{"formula": "TiSc4N5", "sg": "No. 139", "xc": "r²SCAN", "e-ph-limited resistivity at room temperature, minimised over current direction [uOhm cm]": 25.42}
{"formula": "ordered ZnTe0.25Se0.75", "sg": "No. 215", "xc": "r²SCAN+rVV10", "ΔH_f [eV atom⁻¹]": -0.7}